Simulation summary

- CdZnTe₂ (space group No. 115): SCAN E_f -0.47 eV/atom
- GeGaSbSe4 (space group I-4m2): PET-OMAD-S (machine-learned potential) E_f -0.20 eV/atom